First-principles data

compound; space group; case; functional; remark; result; expt.
InTe; R3m; sheet, 1 layer; PBEsol+D3(BJ); -; electron affinity 3.95 eV; -
ordered ZnS₀.₅Te₀.₅; P3m1; neutral Te on the S site (TeS), 36-atom cell; PBE0@PBE; -; "theoretical max. energy gap near EF 2.119 eV; theoretical gap between the highest occupied and lowest unoccupied levels 2.119 eV"; undoped ZnS0.5Te0.5 (alloy): band gap = 2.36 eV
Ta2Mo2SSe7; P3m1; -; GGA-PBEsol; -; density of electronic states g(E) within roughly 0.4 eV on either side of the Fermi level 0.360 states/eV per atom; -
ordered MoS₀.₅Se₁.₅; P3m1; neutral S self-interstitial (Sᵢ), 24-atom cell; HSE06@PBE; -; "theoretical max. energy gap near EF 0.954 eV; theoretical gap between the highest occupied and lowest unoccupied levels 0.954 eV"; -
Bi2InSbS2Te4; Pm; sheet, 2 layers; PBE+D3(BJ); doubtful; ionization potential 4.94 eV; -
In₆AlGaSe₈; P4̄2m; -; GGA-PBE; doubtful: it includes the strain energy of another functional's geometry; formation energy from the elements -0.50 eV atom⁻¹; -
MgZnO2; R-3m; -; GGA-PBE; -; formation energy from the elements -1.98 eV atom⁻¹; -
Sc2GaN3; I4/mmm; (110) surface, 6.6 Å film; GGA-PBEsol; -; electron affinity 2.68 eV; -
BaPbTi₂O₆; Imm2; Fe dopant on a Ti site (FeTi), 25% Fe; PBEsol+U; -; theoretical gap between the highest occupied and lowest unoccupied levels 0.000 eV; -
Mg4ZnCdO6; Pm; -; r²SCAN; -; V/N 10.0 Å3/atom; -
SnGe₄SeTe₄; R3m; (112̄0) face, 8.4 Å film; HSE; -; theoretical energy band gap 0.97 eV; -
hexagonal close-packed Ag; -; (0001) face, 4.7 Å film; vdW-DF-C09; -; density of electronic states g(E) within roughly 0.2 eV on either side of the Fermi level 0.288 states/eV per atom; -
KRb₃Cd₄Cl₁₂; Im3̄m; -; MACE-MPA-0 (machine-learned potential); doubtful: the cell and its end members may not have kept one structure; mixing energy relative to RbCdCl₃ and KCdCl₃ in the Pm3̄m structure -0.158 meV atom⁻¹; -
PdZnAl6; Pmmm; neutral Pd-on-Al antisite (site 3 of 3), 32-atom cell; GGA-PBEsol; -; "average outward relaxation of the first-neighbor shell around the defect -0.027 Å; largest displacement of a host atom 0.065 Å"; -
Al₃NO₃; R3̄m; C dopant on a N site (CN), 1 in 4; revTPSS; -; largest local spin magnetic moment μ_spin 0.366 Bohr magnetons; -
HfZrCN; R3m; -; vdW-DF-cx; -; density of electronic states g(E) within roughly 0.4 eV on either side of the Fermi level 0.244 states/eV per atom; -